{"formula": "Sb adatom on Os(0001)", "xc": "r²SCAN+rVV10", "distance to the nearest Os atom (at its lowest site) [Å]": 2.68, "height above the clean surface's outermost atom (at its lowest site) [Å]": 2.14, "Bader charge (at its lowest site) [e]": 0.31, "magnitude of its Hirshfeld spin moment (at its lowest site) [μB]": 0.00, "energy in the hcp hollow less that in the fcc hollow [eV]": -0.078}